Simulation summary

When Zn5AuNi4 (space group P4/mmm) is calculated with r²SCAN, the DOS(E_F) (with SOC) is 0.32 per eV per atom.
When PuRb3F7 (space group Cm) is calculated with r²SCAN+U, the mean Bader charge on rubidium atoms is 0.91 e, the mean Bader charge on plutonium atoms is 2.76 e and the mean Bader charge on fluorine atoms is -0.79 e.